Within DFT (r2SCAN), an O vacancy with added H and OH near the interface of HfO2/SiO2 on Si(001) (0.1 Å into the amorphous SiO2 from interface 1, the upper (001) face of Si against SiO2) (remark: one site in one model; one charge is only metastable; a lower structure may be missing; the same calculation in HSE06 missed its lab check) is found to have a +2/+1 trap level above the silicon valence band edge of -0.07 eV, a +2/0 trap level above the silicon valence band edge of -0.42 eV and a +1/0 trap level above the silicon valence band edge of -0.77 eV.

Within DFT (r2SCAN), an N vacancy near the interface of Si3N4 on Si(111) (5.4 Å into the amorphous Si3N4 from interface 1, at a site bonded to 3 Si) (remark: one site in one model; one charge is only metastable; the defect moves or rebonds away from this site; the same calculation in HSE06 missed its lab check) is found to have a 0/-1 trap level above the silicon valence band edge of -0.41 eV.